DFT results

Formula & Symmetry & Functional & Volume per atom [A^3/atom] \\
\hline
monoclinic Y$_4$As$_2$PS & P2/m & r2SCAN meta-GGA & 23.4 \\
monoclinic Cu$_2$CdGeSe$_2$S$_2$ & C2 & r2SCAN meta-GGA & 21.4 \\
orthorhombic Mg$_5$In$_2$ & Ibam & r2SCAN meta-GGA & 22.9 \\
monoclinic La$_8$Co$_2$Ag$_3$ & C2/m & r2SCAN meta-GGA & 29.7 \\
tetragonal V$_2$MoCo$_9$ & P4/mmm & r2SCAN meta-GGA & 11.0 \\
HfTa3Cr8 & P3m1 & r2SCAN meta-GGA & 13.9 \\
orthorhombic ZrTi$_2$Rh$_2$In$_3$ & Amm2 & r2SCAN meta-GGA & 18.4 \\
rhombohedral cobalt sesquisulfide & R$\bar{3}$ & r2SCAN meta-GGA & 14.8 \\
tetragonal HoZrSb & I4/mmm & r²SCAN+rVV10 & 24.7 \\
tetragonal RaPb$_3$F$_8$ & I4/mmm & r2SCAN meta-GGA & 18.3 \\
Ba2Ag8Se7 & Pmn21 & r2SCAN meta-GGA & 24.7 \\
tetragonal Ni$_{12}$GaSn$_3$ & P4/mmm & r2SCAN meta-GGA & 12.2 \\
tetragonal magnesium scandium selenide & I$\bar{4}$2d & r2SCAN meta-GGA & 23.7 \\
rhombohedral LaAuBi & R$\bar{3}$m & r²SCAN+rVV10 & 28.9 \\
tetragonal Hf$_3$Fe$_2$Cu & P4/mmm & r2SCAN meta-GGA & 16.1 \\
Zn2Fe3VO8 & C2/m & r²SCAN+U & 10.7 \\